Task: estimate the transition-state theory on optB88-vdW//r2SCAN+rVV10 result for the reaction Ru(tmm)(CO)3 → Ru(tmm)(CO)3* (between the inhibitors; Ru(tmm)(CO)3 = tricarbonyl(trimethylenemethane)ruthenium) at a full inhibitor layer of trimethylamine (bound by NMe3 → C3H8N* + ½ H2; 3.2 per nm²), less one molecule per cell, on clean Ru(0001) (1.57 nm² supercell, gas pressure 10 Pa) (remark: not checked against measurements; from a constrained structure, not a true saddle; other bonds change too; the top may be a constrained point on the way into the layer; with estimated vibrations).
Answer: log10(r_net / s⁻¹) per site at 150 °C, competing reactions neglected 4.2, log10(r_net / s⁻¹) per site at 250 °C, competing reactions neglected 4.0 and log10(r_net / s⁻¹) per site at 350 °C, competing reactions neglected 3.5

Task: estimate the r2SCAN with semicore states result for an In atom (bonded to 6 O at 2.09 to 2.34 Å) in amorphous oxide with a metal composition of In:Ga:Zn = 2:1:1 (non-defective cell, melt-quench realization 3) (remark: such values missed their lab check, which had only other elements; a learned potential made the glass).
Answer: C_Q (e²qQ/h) of ¹¹⁵In -276 MHz

Task: estimate the r2SCAN (VASP) result for Tl_In at the ISF on the (111) plane in InP [F4̄3m, no. 216] (defect charge 0, its bulk site taken as zero) (remark: not checked against measurements).
Answer: site energy ΔE in a hexagonal (h) stacking environment, 0.4 Å from the centre of the planar defect towards the cation-terminated face 0.008 eV, site energy at 3.0 Å from the fault center toward the anion face (hexagonal stacking) 0.000 eV, site energy ΔE in a cubic stacking environment, 3.9 Å from the centre of the planar defect towards the cation-terminated face 0.009 eV and site energy ΔE in a cubic stacking environment, 10.7 Å from the centre of the planar defect towards the cation-terminated face 0.000 eV

Q: What does LDA give for polar o-Hf₀.₅Zr₀.₅O₂ with 6.25% of the cations replaced by Ca and 3.12% of the O sites left vacant as compensation (mechanically free, single Hf₁₅Zr₁₅Ca₂O₆₂ SQS, monodomain, long axis as 1, polarization as 3, sign of P taken from the fluorite reference) (remark: not checked against measurements)?
A: The elastic constant C11 is 373 GPa, the elastic constant C22 is 376 GPa, the elastic constant C33 is 378 GPa, the elastic constant C23 is 134 GPa, the elastic constant C13 is 134 GPa and the elastic constant C12 is 162 GPa.

Task: estimate the HSE06-D3(BJ)//r2SCAN+rVV10 result for the etch step (*N)2(*NH)Ge(NH2) + HF(g) → (*N)2(*NH)GeF + NH3(g) (HF replacing NH2; Ge in place of the reacting Si atom) on β-Si3N4(0001) with 6.0 NH2 and 6.0 NH per nm² (1.50 nm² cell) (remark: the saddle covers only a later part of the step).
Answer: calculated transition-state bandgap of the thin slab with surface states 4.12 eV

Task: estimate the ωB97M-V without VV10//ωB97X-D3(BJ) result for gaseous GeCl3(NMe2) (name: trichloro(dimethylamino)germane).
Answer: magnitude of the dipole moment 2.54 D

Task: estimate the RPBE//rev-vdW-DF2 result for an adlayer of atomic Br on Mo(110) (1.12 nm² cell) (remark: at best metastable in rev-vdW-DF2; a forced packing, past saturation).
Answer: adlayer formation energy per adsorbate at 12.5/nm², with gas-phase Br₂ as the reference state -0.87 eV

Q: What does harmonic transition-state theory on optB88-vdW//rev-vdW-DF2 give for the reaction CH3CH(CH3)CH3* → CH3C(CH3)CH3* + H* on Hf/N-terminated HfN(100) (remark: the same calculation in rev-vdW-DF2 missed its lab check on barriers; the program warned about an electronic state)?
A: The log10 of the rate constant of the forward reaction in s⁻¹ at 200 °C is -1.6, the log10 of the rate constant of the forward reaction in s⁻¹ at 300 °C is 0.8, the log10 of the rate constant of the forward reaction in s⁻¹ at 400 °C is 2.5, the log10 k_b (s⁻¹ per site, unit coverages) at 300 °C is -2.6 and the common logarithm of the reaction probability per molecule striking the surface from the gas at 300 °C is -10.5.

Q: What does LAK on r2SCAN geometries give for a Zn atom (bonded to 4 O; to 5 O without the defect; 3.69 Å from the defect) at interstitial H (charge +1; as a hydroxyl; nearest metals Zn at 2.4 Å, In at 2.6 Å, In at 2.7 Å, Ga at 2.9 Å and In at 3.4 Å) in underdense amorphous InGaZnO₄ of density 5.53 g/cm³ (remark: such values missed their lab check; a learned potential made the glass; includes a lasting rearrangement of the glass)?
A: The ⁶⁷Zn quadrupolar coupling constant C_Q is 18.0 MHz.

Q: What does r2SCAN + T-matrix and Boltzmann transport give for Ir(Si) in 3C-SiC (q = +1, defect density 1×10²⁰ cm⁻³, RTA at 300 K, without phonon-carrier scattering) (remark: this method missed its lab check on dopants that give free carriers; the defect's scattering is probably a little low)?
A: The frequency at which the cumulative κ_L reaches 50% of its total is 6.3 THz and the phonon mean free path (MFP) at which cumulative κ reaches 50% of the total is 90 nm.

Task: estimate the r2SCAN-D4//ωB97X-D3(BJ) result for formation of the OH⁺ fragment ion via e⁻ + Al(OH) → Al + OH⁺ + 2e⁻ in the gas phase (remark: not checked against measurements).
Answer: reaction threshold energy from thermochemistry at 0 K 18.45 eV

Q: What does rev-vdW-DF2 give for the reaction Ir(EtCp)(chd)* → Ir(cyclo[CH2CHCHCHCHCH])(EtCp)* + H* on Ir(111) precovered with 7.4 O per nm² (1.61 nm² cell, chd: 1,3-cyclohexadiene) (remark: this method missed its lab check on clean surfaces' barriers; any barrier to entering the layer is left out)?
A: The transition-state level on the energy profile, with the gas-phase reactant as zero is -0.70 eV.